Simulation summary

formula	space group	case	functional	remark	result
In(acac)3 adsorbed on amorphous InGaZnO4 with 6.9 OH per nm²	-	coverage 0.43 × 10¹⁴ cm⁻², molecular state	RPBE-D3//r²SCAN+rVV10	not checked against measurements; partly dissociated, with a bond stretched by over 18%; one small patch, and a learned potential made the glass; the surface is metastable, as it has a lower form; a bond of the surface opens	adsorption energy (negative if bound) -1.76 eV
gaseous Rh(CO)(NH3)⁺	-	triplet, cation of: ammine(carbonyl)rhodium	r²SCAN-D4//ωB97X-D3(BJ)	the singlet is spin-contaminated, so the true gap may differ much; a ground state's spin is unsure	electronic energy of the singlet relative to the triplet 0.24 eV
reaction Ti(CH3CH(CH2)CH3)CpCl2* + H* → TiCpCl2* + CH3CH(CH3)CH3* on Al-terminated γ-TiAl(110)	-	-	harmonic transition-state theory on RPBE//rev-vdW-DF2	may include the slab's own magnetism; the barrier may be far too high, as the path may not begin at the reactant's lowest pose	log10 of the backward rate constant in s⁻¹ (300 °C, per site at unit coverages) -11.4
the aqueous cleavage of the Ge-O bond of GeF3-OSiH3 (a cluster model of SiGe's oxide) by HF2⁻	-	3 further explicit waters, etchant at 1 mol/L, associative path	LC-ωPBE-D3(BJ)/SMD//B3LYP-D4	this method missed its lab check; no saddle was found, so a constrained structure stands in for it; in ωB97M-V/SMD it lies below a neighboring minimum, so is no barrier from that side	Gibbs energy of the first transition state relative to the separated reactants (Ge-F forms, 25 °C) 31.6 kJ/mol
amorphous Si3N4 with 4.3 NH2 and 4.3 NH per nm²	-	reaction NH2* + OctPO3H2 → C8H18O3P* + NH3 (OctPO3H2 = octylphosphonic acid), 2.33 nm² cell	r²SCAN+rVV10	this method missed its lab check on barriers; its edge-sharing tetrahedra may be unusually reactive; one patch of a glass that a learned potential made; the slab has a lower form	activation barrier (from the adsorbed state) 0.63 eV; transition-state energy (relative to the separated reactants) -1.26 eV
adsorbate-free Co(0001)	-	surface Co atom (bonded to 9 Co, and to 2 F of the adsorbate; 0.1 Å above the adsorbate-free surface's top heavy atom) beside reacted F2 (split into 2 × F (on Co)), at a coverage of 1.19/nm²	RPBE ΔSCF on r²SCAN+rVV10 geometries	its lab check passed, but had no case like this; its calibration, in a metal, may not carry over; other products may be lower; about the mean of a spin-split line	core-level Co 2p3/2 binding energy (from the Fermi level, calibrated to one measured line) 778.10 eV
an extra Sn atom in amorphous Si3N4	-	Fermi level at mid-gap	DD-PBE0 on r²SCAN geometries	not checked against measurements; a learned potential made the glass; no lower charge was tried; the guest binds to a flaw of the glass in some cells	most stable charge state 0.00 e
Si(nPr)Cl3 adsorbed on α-cristobalite SiO2(101) with 2.4 OSiMe3 and 2.4 OH per nm²	-	coverage 0.61 × 10¹⁴ cm⁻², molecular state	r²SCAN+rVV10	one of several forms of this termination	net Bader charge on the adsorbate 0.00 e; vacuum level shift on adsorption 0.38 eV
thermal ALD of Ni2Si on Ni-terminated δ-Ni2Si(100) (axes b < a < c) from Ni(CH2CHCH2)Cp, then SiHCl3, then H2	-	doses: 10 Pa for 2 s then 100 Pa for 10 s then 100 Pa for 10 s, with 5 s purges	a mean-field microkinetic model on r²SCAN+rVV10//rev-vdW-DF2 (worse than guessing on published processes)	this model missed its lab check; growth from the precursor alone may be false; the precursor already loosens a ligand as it lands; the model has no sink for the precursor's carbon, so any that stays limits growth; some by-products' volatility is assumed; self-limited growth, off the film's composition	net Ni growth per cycle (100 °C) 1.4 atoms/nm²; net Si growth per cycle (100 °C) 0.091 atoms/nm²
Si(CH$_{3}$)$_{3}$(OC(CF$_{3}$)(CHC(CF$_{3}$)(O)))* → Si(CH$_{3}$)$_{2}$(OC(CF$_{3}$)(CHC(CF$_{3}$)(O)))* + CH$_{3}$* on the Ir(111) surface	-	-	rev-vdW-DF2	-	Si-C distance in the transition state (breaking bond) 2.02 Å; magnitude of the transition state's imaginary frequency (rigid slab) 221 cm-1; net Bader charge on the adsorbate in the transition state -0.59 e; zero-point correction to the forward barrier -0.04 eV
Ta	Im$\bar{3}$m, #229	F at a vacancy trap site, vacancies in thermal equilibrium, F$_{2}$ partial pressure of 1 bar, neglecting compound formation	r2SCAN	not checked against measurements; beyond the dilute limit, so only a formal value	log10 of the solubility in F atoms per host atom (100 °C) 5.5; log10 of the solubility in F atoms per host atom (400 °C) 1.7; log10 of the solubility in F atoms per host atom (800 °C) -0.1
bare TiN(100)	-	reaction [CH3O]* + Hf(NMe2)4 → NMe2* + [CH3O]Hf(NMe2)3 (Hf(NMe2)4 = tetrakis(dimethylamido)hafnium) at a full inhibitor layer of trimethoxy(propyl)silane (bound by Si(nPr)(OMe)3 → SiC5H13O2* + CH3O*; 1.7 per nm²), 1.78 nm² cell	rev-vdW-DF2//r²SCAN+rVV10	not checked against measurements; an unconfirmed saddle	transition-state energy (relative to the separated reactants) 0.68 eV
amorphous In-Ga-Zn oxide (In:Ga:Zn = 3:1:2)	-	O atom (bonded to 1 In and 3 Zn; 2.96 Å from the defect) at an O vacancy holding one H (charge +1; as H on metal; the missing O was bonded to 1 In, 1 Ga and 2 Zn; nearest metals Ga at 1.7 Å, In at 2.2 Å, Zn at 2.9 Å, Zn at 3.0 Å and Zn at 3.0 Å)	r2SCAN	not checked against measurements; a learned potential made the glass; includes a lasting rearrangement of the glass; without the cell's charged background, about 0.2 eV higher per unit of positive charge; with the core hole its sign may differ	initial-state O 1s binding-energy shift (relative to its element's mean in the defect-free film) 0.35 eV; initial-state O 1s binding-energy shift (relative to the same atom without the defect) 0.23 eV
surface reaction W(N(CH$_{3}$)$_{2}$)_ads → W_ads + N(CH$_{3}$)$_{2}$_ads on W(110)	-	-	harmonic transition-state theory on optB88-vdW//rev-vdW-DF2	the same calculation in rev-vdW-DF2 missed its lab check on barriers	log10 of the forward rate constant in s⁻¹ (200 °C) 7.0; log10 of the forward rate constant in s⁻¹ (300 °C) 8.1; log10 of the forward rate constant in s⁻¹ (400 °C) 8.8; log10 of the backward rate constant in s⁻¹ (300 °C, per site at unit coverages) 7.0
gas-phase reaction Co(Me-amd)3 + H2O → Co(OH)(Me-amd)2 + HMe-amd	-	Me-amd: N,N'-dimethylacetamidinato	transition-state theory on ωB97M(2)//PBE0-D3(BJ)	not checked against measurements; the saddle lies below the separated products; far from the other functionals; the products need a change of spin; the barrier from the reactants' complex may be much higher	log10 of the rate per molecule in s⁻¹ under 100 Pa of the co-reactant (200 °C) -3.7; log10 of the rate per molecule in s⁻¹ under 100 Pa of the co-reactant (300 °C) -2.7; log10 of the rate per molecule in s⁻¹ under 100 Pa of the co-reactant (400 °C) -1.9
α-Al2O3	R-3c	Br on O's site, net spin 1 μB at charge +4 and 2 μB at charge +3, in a metastable form at charge +3	HISS	it has rearranged away from the named sites; one charge is never the lowest (negative U); the spin is unsure; an unsure charge correction; such barriers missed their lab check, and real ones can be far lower	Marcus capture barrier (electron capture at charge +4) 2.44 eV; classical capture barrier from the configuration-coordinate curves (hole capture at charge +3) 0.03 eV; Marcus capture barrier (hole capture at charge +3) 0.02 eV
clean Si(001)-2×1	-	gain peak (mostly the scissor of PH2 bonded to Ge) in the infrared difference spectrum (after less before, reacting groups only, field normal to the surface, 20 cm-1 line width) of the step PH3(g) → PH2* + H* (at the two atoms of one dimer (bare Ge and bare Ge)), 2.4 nm² cell	r²SCAN+rVV10	the product may have lower forms	harmonic wavenumber 1080 cm-1
reaction 3 Al3Ti(s) + Ti(N(CH3)2)2Cl2(g) → 2 AlN(s) + 4 TiC(s) + 19/3 Al(s) + 1/3 [AlCl3]2(g) + 6 H2(g)	-	-	r²SCAN+rVV10//rev-vdW-DF2	this method missed its lab check, putting depositions too far uphill	electronic reaction energy -5.84 eV; reaction free energy with each gas at 1 bar (200 °C) -9.81 eV; reaction free energy with each gas at 1 bar (300 °C) -10.36 eV; reaction free energy with each gas at 1 bar (400 °C) -10.91 eV
amorphous-phase Si$_{2}$N$_{2}$O	-	reaction Si-N + H2O → Si-OH + H-N of one molecule with one Si-N bond, single 1.79 Å bond picked for low TS energy, attacked Si 4-fold coordinated by N, leaving N 3-fold coordinated by Si with its other bonds at 93° and 156° to this one	PBE0-D3(BJ) on r²SCAN+rVV10 geometries	not checked against measurements; a learned potential made the glass	energy of the molecule beside the bond before it reacts (relative to the free gas and the empty glass) -0.41 eV
gas-phase dissociation AsH(OMe) → As(OMe) + H	-	-	r²SCAN-D4//ωB97X-D3(BJ)	not checked against measurements	bond dissociation energy at 0 K 2.83 eV
the gas-phase ligand exchange GeCl4 + SiH(CH3)3 → GeHCl3 + SiCl(CH3)3	-	-	ωB97X-D3(BJ)	-	activation entropy at 298 K and 1 bar (from separated reactants, singlet path) -155.5 J/(mol K); zero-point contribution to the activation enthalpy (from separated reactants, singlet path) 2.6 kJ/mol
reaction of adsorbed cyclo[CCHCHCHCH] with adsorbed O to adsorbed cyclo[CCCHCHCH] and OH on Ru(10$\bar{1}$1)	-	-	harmonic transition-state theory on r²SCAN+rVV10//rev-vdW-DF2	the same calculation in rev-vdW-DF2 missed its lab check on barriers	log10 of the forward rate constant in s⁻¹ (200 °C, per site at unit coverages) -3.0; log10 of the forward rate constant in s⁻¹ (300 °C, per site at unit coverages) -0.2; log10 of the forward rate constant in s⁻¹ (400 °C, per site at unit coverages) 1.8; log10 of the backward rate constant in s⁻¹ (300 °C, per site at unit coverages) 3.5
hydroxylated monoclinic ZrO2(-111), with 4.5 bridging OH per nm²	-	band of the rock of CH3 bonded to Si (mixed with the antisymmetric Si-C stretch of CH3 bonded to Si; the 2nd highest in wavenumber of 3 such; 2 modes per cell) at the reacting site after the step O-H* + SiMe3(NMe2) → O-SiMe3* + HNMe2, 1.3 nm² cell	PBEsol	not checked against measurements; the product may have lower forms	infrared intensity (per cell, field normal to the surface) 0.0 km/mol
HfO$_{2}$	Pca2$_{1}$, #29	Cr interstitial defect (Cr$_\text{i}$), lowest-energy structure on the migration pathway	HSE06	the supercell may bias an open shell's anisotropy; not checked against measurements	lowest principal value of the elastic dipole (positive if it expands the crystal) (charge +3, Fermi level at the valence band top) 15.6 eV; middle principal value of the elastic dipole (positive if it expands the crystal) (charge +3, Fermi level at the valence band top) 21.9 eV; highest principal value of the elastic dipole (positive if it expands the crystal) (charge +3, Fermi level at the valence band top) 44.2 eV